When the recoil ejection of SiBr from the surface of (100) face of silicon, 2×1 reconstructed and covered with one hydrogen per dimer atom, after 5.1 hydrogen atoms per square nanometer are swapped for bromine (surface-normal impulse toward the vacuum on all of SiBr, linked to the slab by 3 Si–Si bonds, its Si located 2.08 Å below the uppermost atom, 1.18 nm² cell at 0 K) is calculated with r2SCAN molecular dynamics (remark: this method missed its lab check on differences between elements' cohesive energies; a weaker kick already tears the group apart; the threshold for a recoil of one of its atoms alone could be quite different), the recoil energy at the ejection threshold is 17.1 eV and the ratio of the recoil energy threshold to the removal energy with atoms held fixed is 2.74.